Calculated properties

Crystal & System & Theory & Remark & Surface-normal component of the infrared intensity per cell [km/mol] \\
\hline
(101) surface of α-cristobalite SiO2 with 4.9 Q³ silanols/nm² & band of the C-N stretch of N bonded to C and Mo (mixed with the rock of CH3 bonded to C; skeletal bend at C bonded to three C and N; the lower in wavenumber of 2 such; one mode per cell) at the reacting site after the step O-H* + Mo(NtBu)2(NMe2)2 → O-Mo(NtBu)2(NMe2)* + HNMe2, 1.6 nm² cell & rev-vdW-DF2 & not checked against measurements; the product may have lower forms & 0.6 \\